{"formula": "Zr2HfCN2", "sg": "I4/mmm", "xc": "SCAN", "remark": "doubtful: it includes the strain energy of another functional's geometry", "formation energy [eV/atom]": -1.74}
{"formula": "Mg5Zn2Se7", "sg": "Immm", "xc": "GGA-PBEsol", "formation energy [eV/atom]": -1.01}
{"formula": "hexagonal VBiC2", "sg": "P63mc", "xc": "PBE+D3(BJ)", "formation energy [eV/atom]": 0.92}
{"formula": "cubic SnAg2Br6", "sg": "Fm-3m", "xc": "GGA-PBEsol", "formation energy [eV/atom]": -0.32}
{"formula": "La2PtO4", "sg": "I4/mmm", "xc": "GGA-PBE", "remark": "doubtful: it includes the strain energy of another functional's geometry", "formation energy [eV/atom]": -2.54}
{"formula": "tetragonal LiBrF", "sg": "I4/mmm", "xc": "DFT-LDA", "formation energy [eV/atom]": -1.92}
{"formula": "tetragonal BiAlSr2O6", "sg": "P4/mmm", "xc": "SevenNet-l3i5 (machine-learned potential)", "formation energy [eV/atom]": -2.16}
{"formula": "Ge3Si2C3", "sg": "Pm", "xc": "GGA-PBEsol", "formation energy [eV/atom]": 0.42}
{"formula": "orthorhombic TiGe3O8", "sg": "Cmmm", "xc": "GGA-PBE", "remark": "doubtful: it includes the strain energy of another functional's geometry", "formation energy [eV/atom]": -1.92}
{"formula": "hexagonal Y4P2S3", "sg": "P-6m2", "xc": "MACE-MPA-0 (machine-learned potential)", "formation energy [eV/atom]": -1.54}
{"formula": "orthorhombic Hf2GeNbO8", "sg": "Amm2", "xc": "GGA-PBEsol", "formation energy [eV/atom]": -2.74}
{"formula": "rhombohedral ScGa3O6", "sg": "R3", "xc": "PW91", "remark": "doubtful: it includes the strain energy of another functional's geometry", "formation energy [eV/atom]": -2.24}